| Compound | Symmetry | Case | Method | Remark | Result |
|---|---|---|---|---|---|
| PbSi₂ | I4/mmm | keeping the SnSi₂ lattice | PBEsol | - | average nearest-neighbor distance 2.655 Å; Pb-site bond length averaged over the 14 nearest neighbours 3.184 Å |
| GeO₂ | P6₄22 | - | PBEsol | doubtful | average nearest-neighbor distance 1.736 Å; lattice constant c 5.897 Å; Ge-site bond length averaged over the 4 nearest neighbours 1.736 Å |
| AlGa₂In₃N₆ | P3m1 | +3% shear, axes [112̄0] and [11̄00] | PBEsol | - | average nearest-neighbor distance 1.989 Å; shortest N–neighbor distance in the first coordination shell 1.868 Å; maximum distance from N to its first-shell neighbors 2.180 Å |
| GeSi₃C₄ | P3m1 | keeping the PbSi₃C₄ lattice | PBEsol | - | average nearest-neighbor distance 1.974 Å; Ge-site bond length averaged over the 4 nearest neighbours 2.031 Å |
| Zn₃MgO₄ | Pm | +0.75% shear, axes [001] and [100] | PBEsol | - | average nearest-neighbor distance 1.971 Å; shortest O–neighbor distance in the first coordination shell 1.960 Å; maximum distance from O to its first-shell neighbors 1.991 Å |
| SnSi₂O₆ | C2 | keeping the GeSi₂O₆ lattice | r2SCAN | - | average nearest-neighbor distance 1.649 Å; Sn-site bond length averaged over the 4 nearest neighbours 1.928 Å |
| GaCuCl₄ | P2/m | keeping the CuGaBr₄ lattice | r2SCAN+D3(BJ) | - | average nearest-neighbor distance 2.409 Å; Cl-site bond length averaged over the 3 nearest neighbours 2.508 Å |
| CoPd | R3̄m | -2.25% biaxial strain parallel to (0001), zero out-of-plane strain | PBEsol | not the ground state | average nearest-neighbor distance 2.580 Å; shortest Co–neighbor distance in the first coordination shell 2.580 Å; maximum distance from Co to its first-shell neighbors 2.585 Å |
| TaReMo2P4 | Pmm2 | +2% biaxial strain in the (001) plane, other dimensions held | PBE | - | average nearest-neighbor distance 2.497 Å; shortest P–neighbor distance in the first coordination shell 2.485 Å; maximum distance from P to its first-shell neighbors 2.550 Å |
| PbMo₆Se₄S₄ | P1̄ | +1% biaxial strain parallel to (001), zero out-of-plane strain | PBE | - | average nearest-neighbor distance 2.495 Å; shortest Pb–neighbor distance in the first coordination shell 2.926 Å; maximum distance from Pb to its first-shell neighbors 3.335 Å |
| GeInGaSe₄ | I4̄m2 | keeping the GeBiGaSe₄ lattice | PBE | - | average nearest-neighbor distance 2.676 Å; In-site bond length averaged over the 6 nearest neighbours 2.801 Å |
| PbSiGe₂ | P3m1 | keeping the SnSiGe₂ lattice | PBEsol | - | average nearest-neighbor distance 2.470 Å; Pb-site bond length averaged over the 4 nearest neighbours 2.609 Å |